Calculated properties

## zinc blende gallium bismuthide(110) surface [No. 216], 13.4 Å film
PET-OMAD-S (machine-learned potential) results
surface energy: 0.4 J/m²

## orthorhombic nickel germanide(001) surface [No. 62], 8.6 Å film
PBE results
remark: doubtful: it includes the strain energy of another functional's geometry
surface energy: 1.4 J/m²

## Pd1 S1 Se1(100) surface [No. 29], 11.5 Å film
revPBE results
remark: doubtful: it includes the strain energy of another functional's geometry
surface energy: 0.4 J/m²

## ordered Cs0.25K0.75Cl(11-20) surface [No. 166], 6.9 Å film
WC results
remark: doubtful: it includes the strain energy of another functional's geometry
surface energy: 0.3 J/m²

## As2 In3 P1(11-20) surface [No. 156], 4.3 Å film
LDA results
remark: doubtful: it includes the strain energy of another functional's geometry
surface energy: 0.6 J/m²

## Co1 P1 W1(001) surface [No. 62], 13.5 Å film
r2SCAN+rVV10 results
remark: doubtful: it includes the strain energy of another functional's geometry
surface energy: 2.9 J/m²

## Ni5 Pd1(100) surface [No. 12], 15.1 Å film
MEAM (force field) results
surface energy: 1.9 J/m²

## ordered AlP0.5As0.5(100) surface [No. 115], 17.9 Å film
LDA results
remark: doubtful: it includes the strain energy of another functional's geometry
surface energy: 1.0 J/m²

## Al5GaN6 [P31m], (10-10) surface, 4.7 Å film
r2SCAN results
surface energy: 2.6 J/m²

## Nb1 O4 Ti1(100) surface [No. 65], 10.0 Å film
WC results
remark: doubtful: it includes the strain energy of another functional's geometry
surface energy: 1.0 J/m²

## Mo2 Si6 W1(001) surface [No. 21], 19.8 Å film
PBE results
remark: doubtful: it includes the strain energy of another functional's geometry
surface energy: 1.9 J/m²

## In2AsSb [P3m1], (11-20) surface, 4.4 Å film
PBEsol results
surface energy: 0.4 J/m²

## Mg1 Se3 Zn2(010) surface [No. 44], 18.3 Å film
PBE results
remark: doubtful: it includes the strain energy of another functional's geometry
surface energy: 0.3 J/m²

## fcc copper(111) surface, 22.6 Å film
BLYP results
remark: doubtful: it includes the strain energy of another functional's geometry
surface energy: 0.7 J/m²
expt.: Cu (Fm-3m): mean surface energy = 1.65 J/m² (solid-vapour)

## wurtzite aluminum phosphide(11-20) surface, 3.9 Å film
LDA results
surface energy: 0.9 J/m²

## Cr1 W4(0001) surface [No. 166], 4.5 Å film
r2SCAN+rVV10 results
remark: doubtful: it includes the strain energy of another functional's geometry
surface energy: 4.2 J/m²

## Pd1 Si2 Ti1(010) surface [No. 11], 5.3 Å film
LDA results
remark: doubtful: it includes the strain energy of another functional's geometry
surface energy: 1.8 J/m²

## MnP-type NiSi [Pnma], (001) surface, 8.4 Å film
PBE results
surface energy: 1.9 J/m²

## Nb1 O5 Ta1(010) surface [No. 11], 3.9 Å film
MACE-MPA-0 (machine-learned potential) results
surface energy: 0.6 J/m²

## quartz (silica) [No. 154], (0001) slab, 5.5 Å film
PBEsol results
surface energy: 2.4 J/m²
expt.: SiO2 (quartz, P3121): mean surface energy = 0.78 J/m² (powder)

## orthorhombic ruthenium ditelluride(010) surface, 9.6 Å film
PET-OMat-S (machine-learned potential) results
surface energy: 0.8 J/m²

## Al1 As1 In1 P1(11-20) surface [No. 160], 4.1 Å film
revPBE results
remark: doubtful: it includes the strain energy of another functional's geometry
surface energy: 0.4 J/m²

## AlN [F-43m], (110) surface, 9.3 Å film
WC results
remark: doubtful: it includes the strain energy of another functional's geometry
surface energy: 2.4 J/m²

## B20 ruthenium monosilicide(001) surface, 4.7 Å film
PBEsol results
surface energy: 2.3 J/m²